DFT results

r²SCAN gives NaSc2ZrO2N2 [R-3m] (spin polarization neglected) a formation energy from the elements of -2.59 eV/atom.